| crystal | space group | method | density [g/cm³] | energy above competing phases [meV/atom] | cohesive energy [eV/atom] |
|---|---|---|---|---|---|
| F₆MgOs | No. 148 | DFT (r2SCAN) | 5.35 | 0 | 4.49 |